Simulation summary

Pt at the Pd position in La2Pd2Pb (space group P4/mbm, no. 127) (on 1 of 12 sublattice sites) was studied in GGA-PBEsol, where its ΔE_sub equals -0.52 eV.
Within r²SCAN, Hg substituting for Al in NiCu2Al (space group P4/mmm) (1 in 8) is found to have an a-axis length of 3.558 Å, a length of lattice vector c of 3.744 Å, an average nearest-neighbor distance at the 12-coordinate dopant site of 2.635 Å and a relative change in mean atomic volume of 2.000 %.
Within r²SCAN+D3(BJ)+SOC, Ga2BAs2Sb (space group Imm2, no. 44) is found to have an electron band mass of 0.18 m₀.
HfMoSb4 (space group Cm, no. 8) was studied in HSE (remark: doubtful: it includes the strain energy of another functional's geometry), where its formation energy equals -0.29 eV per atom.